Simulation summary

r2SCAN+rVV10 predicts that a C atom (bonded to 3 H and N; one of 4 alike) of gaseous tetrakis(ethylmethylamido)zirconium (Zr(NEtMe)4) (molecule in vacuo) has a bond length C-H of 1.10 Å and a bond length C-N of 1.45 Å. r2SCAN+rVV10 gives a C atom (bonded to 3 H and N; one of 2 alike) of intact adsorbed SiMe3(NMe2) on F/a-Al₂O₃ at 7.2 F atoms nm⁻² (adsorbed at a surface density of 0.90 × 10¹⁴ per cm²) (remark: one small patch, and a learned potential made the glass; the surface is metastable, as it has a lower form; a bond of the surface opens) a bond length C-H of 1.09 Å, a bond length C-N of 1.51 Å and a height above the adsorbate-free surface's top heavy atom of 0.8 Å. r2SCAN+rVV10 predicts that a C atom (in C4HF6; bonded to H and 2 C, and to Ru of the surface) of reacted hexafluorobutadiene (turned into C4HF6 (with H from the slab, on Ru)) on 1 ML H(fcc)/Ru(0001) (adsorbed at a surface density of 0.99 × 10¹⁴ per cm²) (remark: other products may be lower) has a bond length C-H of 1.09 Å, a shortest bond length C-C of 1.46 Å, a longest bond length C-C of 1.52 Å, a bond length C-Ru (to the surface) of 2.25 Å and a height above the adsorbate-free surface's top heavy atom of 2.4 Å. r2SCAN+rVV10 gives a C atom (bonded to H, 2 C and Ru; one of 5 alike) of intact adsorbed RuCpEt(CO)2 on Mo(110)-(2×1) with 0.5 ML of O in threefold hollow sites (adsorbed at a surface density of 0.89 × 10¹⁴ per cm²) a bond length C-H of 1.08 Å, a shortest bond length C-C of 1.42 Å, a longest bond length C-C of 1.43 Å, a bond length C-Ru of 2.31 Å and a height above the adsorbate-free surface's top heavy atom of 3.5 Å. r2SCAN+rVV10 gives a C atom (bonded to 3 H and C; C-C 1.50 Å; one of 2 alike) of gaseous (2,4-dimethylpentadienyl)(ethylcyclopentadienyl)ruthenium (Ru(EtCp)(dmpd)) (molecule in vacuo) a bond length C-H of 1.09 Å. r2SCAN+rVV10 predicts that a C atom (in C4H12N, which has no bond to the surface; bonded to 2 H and 2 C; one of 2 alike) of reacted BuNH2 (turned into C4H12N (with H from the slab, with no bond to the surface)) on (111)-oriented TiN with O on every N site of the next growth layer and H attached to one of every three such O atoms (adsorbed at a surface density of 1.08 × 10¹⁴ per cm²) (remark: an idealized termination; other products may be lower) has a bond length C-H of 1.10 Å, a shortest bond length C-C of 1.52 Å, a longest bond length C-C of 1.53 Å and a height above the adsorbate-free surface's top heavy atom of 3.0 Å. r2SCAN+rVV10 predicts that a C atom (bonded to 2 H, N and C) of intact adsorbed BuNH2 on bare Cu(111) slab (adsorbed at a surface density of 1.14 × 10¹⁴ per cm²) has a bond length C-H of 1.10 Å, a bond length C-N of 1.48 Å, a bond length C-C of 1.51 Å and a height above the adsorbate-free surface's top heavy atom of 3.0 Å. r2SCAN+rVV10 predicts that a C atom (in C5H5; bonded to H and 2 C, and to Co of the surface; one of 5 alike) of reacted MgCp2 (split into C5H5Mg (on Co) and C5H5 (on Co)) on bare Co(0001) slab (adsorbed at a surface density of 1.19 × 10¹⁴ per cm²) (remark: other products may be lower) has a bond length C-H of 1.08 Å, a shortest bond length C-C of 1.45 Å, a longest bond length C-C of 1.46 Å, a bond length C-Co (to the surface) of 2.08 Å and a height above the adsorbate-free surface's top heavy atom of 2.1 Å.